## monoclinic NbHfPt2Se8 [C2/m]
r2SCAN+rVV10 results
cell volume per atom: 22.7 A^3/atom